Simulation summary

## a shorted capacitor of wurtzite Al0.67Sc0.33N (0001) between Ti-ended TiN(111) electrodes, 8 cation planes thick, ordered alloy with zigzag chains of the rarer cation, rock-salt TiN strained to fit the film, abrupt single-domain model, with 2/3 N added for each outermost cation at its top interface, at the bottom electrode
r2SCAN+rVV10 results
remark: this method missed its lab check; the electrode is strained by up to 5.6%; an electrode reconstructed; includes any change in the interface's bonding
electron barrier with polarization pointing away from the electrode minus that with it pointing toward the electrode: -1.08 eV
n-type Schottky barrier shift for P away from the electrode relative to P toward it, rescaled to a thick ferroelectric layer: -1.04 eV
effective charge-screening length l<sub>eff</sub>: -0.043 Å

## α-Si<sub>3</sub>N<sub>4</sub>, C interstitial (C<sub>i</sub>)
r2SCAN with HSE06 band edges results
remark: a lower state may be missing; such peaks were too low in GaN
vertical emission energy for radiative hole capture by the -2 state: 1.86 eV

## H-passivated Si<sub>0.5</sub>Ge<sub>0.5</sub>(100)-2×1 (one H on every dimer atom) after an uptake of 4.9 HF/nm², recoil ejection of F from the surface, individual trajectory of fluorine recoiling perpendicularly outward from the very top of the slab, initial kinetic energy 7.923 eV, 1 F–Si bond to the surface, 0 K, 1.22 nm² cell
r2SCAN molecular dynamics results
net upward shift of the fluorine atom 6.27 fs into the trajectory: 0.53 Å
net upward shift of the fluorine atom 13.78 fs into the trajectory: 1.06 Å
net upward shift of the fluorine atom 22.68 fs into the trajectory: 1.56 Å
net upward shift of the fluorine atom 33.18 fs into the trajectory: 2.03 Å
net upward shift of the fluorine atom 46.68 fs into the trajectory: 2.52 Å
net upward shift of the fluorine atom 63.18 fs into the trajectory: 3.04 Å

## 3C-SiC (No. 216), Pb on the Si site (Pb<sub>Si</sub>), defect conc. 1E20/cm³, charge 0
PBEsol (partly with r2SCAN force constants) + T-matrix and Boltzmann transport results
remark: the same calculation in r2SCAN missed its lab check; from a small supercell, whose images affect the defect strongly
κ<sub>L</sub> (300 K, defect mass perturbation only): 159 W/m·K
lattice thermal conductivity at 300 K with defect scattering from force-constant changes only: 343 W/m·K

## Mo(C<sub>6</sub>H<sub>6</sub>)<sub>2</sub> on unpassivated TiN(100), non-dissociative adsorption, θ = 0.86 nm⁻²
r2SCAN+rVV10 results
shortest nonbonded C···Ti distance between adsorbate C and surface Ti: 3.12 Å
largest Mo-C bond length change, adsorbed minus free molecule: 0.010 Å

## amorphous InGaZnO4, Ga atom (bonded to 4 O; 2.81 Å from the defect) at interstitial H (charge -1; as a hydroxyl; nearest metals Zn at 2.6 Å, Ga at 2.7 Å, In at 2.7 Å, Zn at 2.8 Å and Ga at 2.8 Å)
DFT-r2SCAN results
remark: not checked against measurements; a learned potential made the glass; metals trap two of the electrons, and in HSE06 such forms are almost never as stable as charge +1; without the cell's charged background, about 0.2 eV higher per unit of positive charge; with the core hole its sign may differ
initial-state gallium 1s core-electron binding energy minus its mean value in the film without defects: -0.10 eV
initial-state Ga 1s core-level shift (CLS) from the same atom's binding energy in the pristine structure: -0.21 eV

## AlB2-type BaGa2 (P6/mmm), r2SCAN structure
r2SCAN + Boltzmann transport with a constant mean free path results
remark: not checked against measurements
transverse ordinary magnetoresistance Δρ/ρ<sub>0</sub> (three-axis mean, B × mean free path = 100 T·nm): 1.0 %
transverse ordinary magnetoresistance Δρ/ρ<sub>0</sub> (three-axis mean, B × mean free path = 1000 T·nm): 25 %
longitudinal orbital MR (three-axis average, field × mean free path = 100 T nm): 0.24 %
longitudinal orbital MR (three-axis average, field × mean free path = 1000 T nm): 8.7 %

## CH3CCN(CH3)CH3 on the mixed aluminum/nickel-terminated NiAl (110) surface
RPBE//rev-vdW-DF2 results
remark: the same calculation in rev-vdW-DF2 missed its lab check
energy of adsorption (negative = exothermic): -0.76 eV
formation energy w.r.t. CH<sub>4</sub>(g) + NH<sub>3</sub>(g) + H<sub>2</sub>(g): 7.06 eV